Calculated properties

crystal; case; theory; remark; ionisation energy from the bulk band edge (polarisation's positive face) [eV]; ionization energy from the bulk VBM at the negative polar surface [eV]
vacuum-separated HfO2 (001) slab containing 6 cation planes and constructed from the non-centrosymmetric orthorhombic structure (space group Pca2_1); polar axis ∥ c, H2O adsorbed on both sides (2 per side per 26 Å² cell), the positive side losing 1 H⁺ per cell to the negative side; r2SCAN+rVV10; "the same calculation in HSE06 missed its lab check; sensitive to the arrangement of H; the k-mesh can miss a band edge"; 6.09; 5.33